Compound  Space group  Functional  Calculated band gap [eV]  measured
monoclinic Rb<sub>2</sub>Mo(O<sub>2</sub>)<sub>4</sub>  P2<sub>1</sub>/c  HSE06  3.26  -
Cu2Al2Te3Se  C2  r2SCAN  1.42  -
CdSbO2F  P21/m  HSE06  3.26  -
trigonal NaAg<sub>2</sub>SbS<sub>4</sub>  P3<sub>2</sub>21  DD-RSH-CAM with spin-orbit coupling  2.39  -
tetragonal HfZr<sub>2</sub>Ge<sub>2</sub>  P4/mbm  r²SCAN+rVV10  0.00  -
monoclinic LaAuO<sub>3</sub>  C2/m  TASK  2.44  -
tetragonal Ta<sub>2</sub>Ge  I4/mmm  r2SCAN  0.00  Ta2Ge (phase not stated): band gap 0 eV (a metal, no gap)
monoclinic ThONH  P2<sub>1</sub>/m  HSE06  4.22  -
hexagonal Sb<sub>2</sub>Te  -  r²SCAN+rVV10  0.00  -
monoclinic ScIn<sub>7</sub>Si<sub>8</sub>O<sub>28</sub>  C2  r²SCANh  4.78  -
tetragonal Mg<sub>3</sub>BN<sub>3</sub>  P4/mmm  r2SCAN  0.65  -
La2O(CN2)2  C2/c  r2SCAN  3.70  -